Simulation summary

## short-circuited SrRuO3/BaTiO3/SrRuO3 (001) capacitor with a tetragonal P4mm film and RuO2-terminated electrodes, 17 cation planes thick, ending in BaO, cubic perovskite SrRuO3 strained to fit the film, abrupt single-domain model, with La in place of all the outermost cations at its top interface, polarized away from the top interface, at the interface that the polarization points toward
r²SCAN+rVV10 results
remark: not checked against measurements
surface density of contacts between the film's O and the electrode's Ru: 6.4 per nm²
smallest interatomic separation between film-side O and electrode-side Ru: 2.08 Å
interatomic distance averaged over O(film)···Ru(electrode) contacts: 2.08 Å
surface density of contacts between the film's Ba and the electrode's O: 25.4 per nm²
smallest interatomic separation between film-side Ba and electrode-side O: 2.78 Å
interatomic distance averaged over Ba(film)···O(electrode) contacts: 2.78 Å

## zero-bias MIM junction of FE Hf0.5Zr0.5O2(111) (Pca2_1) with Ru(0001) on both sides, 6 cation planes thick, ordered alloy, hcp Ru strained to fit the film, abrupt single-domain model, polarization counted from cubic fluorite, with Nb in place of all the outermost cations and 1/2 O added for each outermost cation at its top interface, polarized toward the top interface, at the interface that the polarization points toward
r²SCAN+rVV10 results
remark: not checked against measurements; the film became distorted at an interface; the film reconstructed here
surface density of contacts between the film's O and the electrode's Ru: 11.0 per nm²
smallest interatomic separation between film-side O and electrode-side Ru: 1.97 Å
interatomic distance averaged over O(film)···Ru(electrode) contacts: 2.08 Å
surface density of contacts between the film's Nb and the electrode's Ru: 30.9 per nm²
smallest interatomic separation between film-side Nb and electrode-side Ru: 2.87 Å
interatomic distance averaged over Nb(film)···Ru(electrode) contacts: 3.34 Å